DFT results

Cu2CdSiTe4(103) (I-42m) grown on WS2(0001) (P6_3/mmc) / r2SCAN+rVV10 / ideal work of separation (W_sep) 0.233 J/m^2 / shortest nearest-neighbor distance across the interface 2.30 Å / potential step due to the interface dipole 0.271 eV
Th(111) (Fm-3m) grown on MoO3(100) (Pnma) / r2SCAN+rVV10 / shortest nearest-neighbor distance across the interface 2.20 Å / potential step due to the interface dipole -2.77 eV
1L PtSe2 supported on Ni(111) / r2SCAN+rVV10 / W_ad (unrelaxed) 1.66 J/m^2 / vertical distance between the monolayer and the surface 2.13 Å / contact work function 4.98 eV / vacuum-level shift ΔE_vac upon sheet adsorption 0.0604 eV
Ag(100) (Fm-3m) grown on Ba3P2O8(0001) (R-3m), lattice match 2 / r2SCAN+rVV10 (remark: this method failed a lab check: work of separation) / ideal work of separation (W_sep) 0.407 J/m^2
Tl in Ag at 650 K / r2SCAN / Gibbs energy of GB segregation -0.243 eV / E_seg at the most stable site -0.418 eV / misfit volume ΔV 7.47 Å^3
I41md TaP(103) on Pmc21 ScAlN2(010) [wurtzite (10-10)], fit 3 / r2SCAN+rVV10 / shortest nearest-neighbor distance across the interface 1.76 Å / potential step due to the interface dipole 2.68 eV
I4/mmm Tb2O2Te(103) on F-43m InP(110) / r2SCAN+rVV10 with HSE06 band edges (remark: 4f levels left out) / valence band lineup (film measured from the substrate) 0.107 eV / conduction band lineup (film measured from the substrate) 0.490 eV
Ag(100) (Fm-3m) grown on CsH(100) (Fm-3m) / r2SCAN+rVV10 / shortest nearest-neighbor distance across the interface 1.92 Å / potential step due to the interface dipole 3.62 eV